the aqueous equilibrium [LaF5]²⁻ + F⁻ ⇌ [LaF6]³⁻ was studied in PBE0-D3(BJ)/SMD//B3LYP-D4 with no outer waters (remark: the same calculation in ωB97M-V/SMD missed its lab check; the method's mean absolute error on like measurements is 8.8 log units), where its log10 K_assoc at T = 25 °C equals 4.0.

the aqueous equilibrium [CdF2(H2O)4] + F⁻ ⇌ [CdF3(H2O)2]⁻ + 2 H2O was studied in ωB97M-V/C-PCM//B3LYP-D4 with no outer waters (remark: the same calculation in ωB97M-V/SMD missed its lab check), where its log10 K_assoc at T = 25 °C equals 9.9.